compound; space group; system; functional; remark; on-site force constant of Sn (softest direction) [eV/Å²]; on-site force constant of Sn (intermediate direction) [eV/Å²]; on-site force constant of Sn (stiffest direction) [eV/Å²]
zincblende gallium arsenide; No. 216; substitutional Sn on the As site, q = +1, 2 unpaired spins; hybrid DFT (HSE06); rough, as its electronic state depends on the k-points; 6.9; 6.9; 11.5
β-silicon carbide; -; substitutional Sn on the C site, q = +2, 2 unpaired spins; hybrid DFT (HSE06); rough, as its electronic state depends on the k-points; 16.5; 16.5; 26.0